gas-phase reaction TaCl5 + CH3CH2OH → Ta(CH3CH2O)Cl4 + HCl by CCSD(T)//ωB97X-D3(BJ) (remark: the same calculation in ωB97M-V missed its lab check on transition metals' reaction enthalpies) => ΔH of reaction at 298 K -44.9 kJ mol⁻¹